r2SCAN with half a core hole gives an O atom (of a hydroxyl; neighbours In at 2.09 Å (which has 5 O), In at 2.18 Å (5 O); H at 0.968 Å; 0.97 Å from the defect) at interstitial H (charge +1; as a hydroxyl; nearest metals In at 2.5 Å, In at 2.6 Å, Ga at 2.9 Å, In at 3.2 Å and In at 3.5 Å) in amorphous InGaZnO4 of low density (5.53 g/cm³) (remark: such values missed their lab check; a learned potential made the glass) an O K-edge absorption onset shift relative to the same atom without the defect of 2.93 eV and an O K-edge absorption centroid shift relative to the same atom without the defect of 1.73 eV.

LAK with a full core hole on r2SCAN geometries gives an O atom (of a hydroxyl; neighbours In at 2.18 Å (which has 5 O), In at 2.26 Å (6 O), In at 2.26 Å (6 O); H at 1.032 Å; 1.03 Å from the defect) at interstitial H (charge +1; as a hydroxyl; nearest metals In at 2.4 Å, Zn at 2.5 Å, In at 2.6 Å, In at 2.7 Å and In at 3.0 Å) in amorphous In-Ga-Zn-O (In:Ga:Zn = 5:1:6) (remark: such values missed their lab check; a learned potential made the glass) an O K-edge absorption onset shift relative to the same atom without the defect of 1.39 eV and an O K-edge absorption centroid shift relative to the same atom without the defect of 1.20 eV.

r2SCAN with half a core hole gives the O atom (of those within 4 Å) whose 1s level changes most at an O vacancy (charge +2) in amorphous In-Ga oxide (In:Ga = 3:1) (remark: such values missed their lab check; a learned potential made the glass; some sites aren't minima in HSE06; some sites include a lasting rearrangement of the glass) a mean shift of the O K-edge absorption onset relative to the same atom in the defect-free structure (35 sites) of -0.17 eV, a change in onset energy of an atom's O K-edge absorption on introducing the defect, lowest of 35 sites of -0.84 eV, an O K-edge absorption onset shift relative to the same atom without the defect, maximum over 35 sites of 0.53 eV, an O K-edge onset shift std. dev. (1σ, 35 sites) of 0.31 eV, a mean shift of the O K-edge absorption onset for the 7 sites coordinated by 2 In and 1 Ga, relative to the same atom in the defect-free structure of -0.27 eV and a mean shift of the O K-edge absorption onset for the 6 sites coordinated by 2 In and 2 Ga, relative to the same atom in the defect-free structure of -0.05 eV.

r2SCAN with a full core hole predicts that an O atom (of a hydroxyl; neighbours Ga at 1.89 Å (which has 5 O), Ga at 1.90 Å (5 O); H at 1.004 Å; 1.0 Å from the defect) at interstitial H (charge +1; as a hydroxyl; nearest metals Zn at 2.4 Å, Ga at 2.6 Å, Ga at 2.6 Å, Zn at 2.8 Å and Zn at 2.8 Å) in amorphous gallium-zinc oxide (5:1 Ga:Zn) (remark: such values missed their lab check; a learned potential made the glass) has an O K-edge absorption onset shift relative to the same atom without the defect of 1.71 eV and an O K-edge absorption centroid shift relative to the same atom without the defect of 1.15 eV.

r2SCAN with half a core hole gives an O atom (neighbours Ga at 1.93 Å (which has 4 O), Ga at 1.96 Å (4 O), Ga at 2.00 Å (5 O); 1.98 Å from the defect) at an O vacancy (charge +2; the missing O was bonded to 3 Ga; nearest metals Ga at 1.8 Å, Ga at 2.0 Å, Ga at 2.3 Å, Ga at 2.5 Å and Ga at 3.2 Å) in amorphous indium-gallium oxide (1:5 In:Ga) (remark: such values missed their lab check; a learned potential made the glass; includes a lasting rearrangement of the glass) an O K-edge absorption onset shift relative to the same atom without the defect of -0.28 eV and an O K-edge absorption centroid shift relative to the same atom without the defect of -0.97 eV.

LAK with a full core hole on r2SCAN geometries gives an O atom (of a hydroxyl; neighbours Zn at 2.03 Å (which has 4 O), Zn at 2.11 Å (5 O), In at 2.18 Å (6 O); H at 0.983 Å; 0.98 Å from the defect) at interstitial H (charge +1; as a hydroxyl; nearest metals In at 2.5 Å, Zn at 2.5 Å, Zn at 2.5 Å, Ga at 2.9 Å and In at 3.2 Å) in amorphous In-Ga-Zn-O (In:Ga:Zn = 1:1:2) (remark: such values missed their lab check; a learned potential made the glass) an O K-edge absorption onset shift relative to the same atom without the defect of 2.24 eV and an O K-edge absorption centroid shift relative to the same atom without the defect of 0.58 eV.

r2SCAN with a full core hole predicts that an O atom (of a hydroxyl; neighbours Zn at 2.05 Å (which has 5 O), In at 2.20 Å (6 O); H at 0.969 Å; 0.97 Å from the defect) at interstitial H (charge +1; as a hydroxyl; nearest metals Zn at 2.4 Å, In at 2.6 Å, In at 2.8 Å, In at 2.8 Å and In at 3.4 Å) in amorphous indium-zinc oxide (2:1 In:Zn) (remark: such values missed their lab check; a learned potential made the glass; includes a lasting rearrangement of the glass) has an O K-edge absorption onset shift relative to the same atom without the defect of 1.35 eV and an O K-edge absorption centroid shift relative to the same atom without the defect of 0.98 eV.

r2SCAN with half a core hole gives an O atom (neighbours Zn at 1.91 Å (which has 4 O), Zn at 1.93 Å (4 O), In at 2.15 Å (5 O); 3.14 Å from the defect) at an O vacancy (charge +2; the missing O was bonded to 1 In and 3 Zn; nearest metals Zn at 2.5 Å, In at 2.8 Å, Zn at 2.9 Å, Zn at 3.0 Å and Zn at 3.1 Å) in amorphous indium-zinc oxide (1:2 In:Zn) (remark: such values missed their lab check; a learned potential made the glass) an O K-edge absorption onset shift relative to the same atom without the defect of -0.17 eV and an O K-edge absorption centroid shift relative to the same atom without the defect of 0.17 eV.

r2SCAN with a full core hole predicts that an O atom (neighbours Ga at 1.81 Å (which has 4 O), Zn at 1.91 Å (4 O), Zn at 1.93 Å (4 O); 3.76 Å from the defect) at an O vacancy (charge 0; the missing O was bonded to 2 Ga and 1 Zn; nearest metals Ga at 1.6 Å, Ga at 1.6 Å, Zn at 2.9 Å, Zn at 3.4 Å and Zn at 3.4 Å) in amorphous gallium-zinc oxide (1:2 Ga:Zn) (remark: such values missed their lab check; a learned potential made the glass; includes a lasting rearrangement of the glass) has an O K-edge absorption onset shift relative to the same atom without the defect of -0.20 eV and an O K-edge absorption centroid shift relative to the same atom without the defect of 0.45 eV.

LAK with a full core hole on r2SCAN geometries predicts that an O atom (neighbours Ga at 1.82 Å (which has 4 O), In at 2.08 Å (5 O), In at 2.11 Å (4 O); 2.57 Å from the defect) at an O vacancy (charge 0; the missing O was bonded to 2 In and 1 Ga; nearest metals In at 1.3 Å, In at 1.9 Å, Ga at 2.6 Å, Zn at 3.1 Å and In at 3.9 Å) in amorphous In-Ga-Zn-O (In:Ga:Zn = 4:1:1) (remark: such values missed their lab check; a learned potential made the glass) has an O K-edge absorption onset shift relative to the same atom without the defect of -0.10 eV and an O K-edge absorption centroid shift relative to the same atom without the defect of -0.25 eV.

r2SCAN with a full core hole predicts that an O atom (of a hydroxyl; neighbours Zn at 2.04 Å (which has 4 O), In at 2.25 Å (6 O), In at 2.37 Å (6 O); H at 0.969 Å; 0.97 Å from the defect) at interstitial H (charge +1; as a hydroxyl; nearest metals Zn at 2.3 Å, Zn at 2.3 Å, In at 2.5 Å, In at 2.6 Å and In at 2.7 Å) in amorphous In-Zn oxide (In:Zn = 5:1) (remark: such values missed their lab check; a learned potential made the glass) has an O K-edge absorption onset shift relative to the same atom without the defect of 1.81 eV and an O K-edge absorption centroid shift relative to the same atom without the defect of 0.88 eV.

r2SCAN with a full core hole predicts that an O atom (neighbours In at 2.15 Å (which has 5 O), In at 2.17 Å (5 O), In at 2.27 Å (6 O), In at 2.38 Å (6 O); 2.65 Å from the defect) at an O vacancy (charge +2; the missing O was bonded to 4 In; nearest metals In at 2.2 Å, In at 2.4 Å, In at 2.5 Å, In at 2.8 Å and Zn at 3.3 Å) in amorphous In-Ga-Zn-O (In:Ga:Zn = 3:1:1) (remark: such values missed their lab check; a learned potential made the glass; includes a lasting rearrangement of the glass) has an O K-edge absorption onset shift relative to the same atom without the defect of -0.38 eV and an O K-edge absorption centroid shift relative to the same atom without the defect of -0.33 eV.

r2SCAN with a full core hole gives an O atom (neighbours Ga at 1.84 Å (which has 4 O), Ga at 1.84 Å (4 O), In at 2.16 Å (6 O); 3.86 Å from the defect) at an O vacancy (charge 0; the missing O was bonded to 1 In and 2 Ga; nearest metals Ga at 1.4 Å, In at 1.9 Å, Ga at 2.2 Å, In at 3.6 Å and Ga at 3.7 Å) in amorphous indium-gallium oxide (1:1 In:Ga) (remark: such values missed their lab check; a learned potential made the glass) an O K-edge absorption onset shift relative to the same atom without the defect of 0.45 eV and an O K-edge absorption centroid shift relative to the same atom without the defect of 0.14 eV.

r2SCAN with half a core hole gives an O atom (neighbours Ga at 1.84 Å (which has 4 O), Ga at 1.89 Å (5 O), Ga at 2.22 Å (5 O); 3.43 Å from the defect) at an O vacancy (charge 0; the missing O was bonded to 3 Ga; nearest metals Ga at 1.5 Å, Ga at 1.6 Å, Ga at 2.6 Å, Ga at 3.5 Å and Zn at 3.5 Å) in amorphous In-Ga-Zn-O (In:Ga:Zn = 1:4:1) (remark: such values missed their lab check; a learned potential made the glass) an O K-edge absorption onset shift relative to the same atom without the defect of -0.71 eV and an O K-edge absorption centroid shift relative to the same atom without the defect of -0.16 eV.

LAK with a full core hole on r2SCAN geometries predicts that an O atom (neighbours Zn at 1.94 Å (which has 3 O), Ga at 1.94 Å (4 O), Ga at 1.97 Å (4 O), Zn at 2.37 Å (4 O); 2.0 Å from the defect) at an O vacancy (charge +2; the missing O was bonded to 2 Ga and 1 Zn; nearest metals Ga at 1.6 Å, Ga at 2.0 Å, Zn at 2.4 Å, Ga at 3.3 Å and Zn at 3.3 Å) in amorphous In-Ga-Zn-O (In:Ga:Zn = 1:3:6) (remark: such values missed their lab check; a learned potential made the glass; includes a lasting rearrangement of the glass) has an O K-edge absorption onset shift relative to the same atom without the defect of 0.13 eV and an O K-edge absorption centroid shift relative to the same atom without the defect of -0.76 eV.